Calculations on the complex formed by a vacancy on the oxygen sublattice and a vacancy on the oxygen sublattice (V_O–V_O) in wurtzite zinc(II) oxide (+1 charge state, S = 1/2, symmetry close to C1) with DD-PBE0 on HSE06 geometries (remark: this charge is never the stable one) yield a spin population summed over all O atoms of 0.31 electrons and a spin population summed over all Zn atoms of 0.69 electrons. Calculations on a vacancy on the oxygen sublattice (V_O) in monoclinic zirconium oxide (#14) (S = 1/2 center of charge -1 and roughly C1 symmetry, on the O site coordinated by 4 Zr at 2.21 Å on average) with DD-PBE0 on HSE06 geometries yield a spin population summed over all O atoms of 0.27 electrons and a spin population summed over all Zr atoms of 0.73 electrons. With DD-PBE0 on HSE06 geometries, we obtain for the complex formed by phosphorus incorporated on the silicon sublattice and a native oxygen interstitial (P_Si–O_i) in quartz (silicon dioxide) (#154) (0 charge state, S = 1/2, symmetry close to C2) a spin population summed over all O atoms of 1.03 electrons, a spin population summed over all P atoms of -0.02 electrons and a spin population summed over all Si atoms of 0.00 electrons.